Computed values

When a neutral zinc monovacancy (site 1 of 4) in ordered Zr0.25Ti0.75Zn2 (P3m1, No. 156) (36-atom cell) is calculated with r²SCAN, the density of states within about 0.4 eV of the Fermi level is 0.469 states/eV per atom, the spin polarisation near the Fermi level is -3.82 %, the net spin moment of the cell is 16.75 μB and the largest spin moment on one atom is 1.404 μB.
We ran PBEsol+DMFT on a (110)-oriented surface of VRhSb (F-43m, No. 216) (8.5 Å film) and found that its theoretical band gap is 0.00 eV.